Calculated properties

Mn2Ir9Rh [P4/mmm], Au substituting for Rh, 1 in 4 | DFT-r2SCAN | density of states within about 0.4 eV of the Fermi level: 0.998 states/eV per atom | spin polarisation near the Fermi level: 29.56 % | net spin moment of the cell: 17.44 μB | largest spin moment on one atom: 3.425 μB
Zr2Al2Si2C5 [R-3m] | HISS | density of states within about 0.4 eV of the Fermi level: 0.093 states/eV per atom | shear modulus (Hill average): 159.8 GPa | Young's modulus (Hill average): 384.1 GPa | elastic constant C11: 456.2 GPa | elastic constant C12: 147.9 GPa | elastic constant C13: 101.4 GPa
V3Au2 [I4/mmm], neutral V-on-Au antisite, 25-atom cell | DFT-r2SCAN (remark: doubtful) | density of states within about 0.4 eV of the Fermi level: 0.794 states/eV per atom | spin polarisation near the Fermi level: 5.15 % | net spin moment of the cell: 4.256 μB | largest spin moment on one atom: 2.236 μB
PtAl4Ga [P4/mmm] | r²SCAN+SOC | density of states within about 0.4 eV of the Fermi level: 0.242 states/eV per atom
ScPd5Sb [P4/mmm], neutral point defect Sc_Sb, simulation box of 28 atoms | LAK | density of states within about 0.4 eV of the Fermi level: 0.251 states/eV per atom
V2NbTa2C5 [R-3m], neutral antisite vanadium on the Ta sublattice, simulation box of 40 atoms | OFR2 (remark: doubtful: the cells may differ in a second way, such as a distortion that only some of them made, so their differences needn't come from the stated change) | density of states within about 0.4 eV of the Fermi level: 0.422 states/eV per atom
MnFeHfSi2 [I-4m2], neutral point defect C_i, simulation box of 25 atoms | DFT-HSE06 | density of states within about 0.4 eV of the Fermi level: 0.251 states/eV per atom | spin polarisation near the Fermi level: -7.61 % | net spin moment of the cell: 27.19 μB | largest spin moment on one atom: 3.341 μB
V3Mo5N8 [P-3m1], neutral point defect v_Mo (site 3 of 3), simulation box of 32 atoms | GAM | density of states within about 0.4 eV of the Fermi level: 0.499 states/eV per atom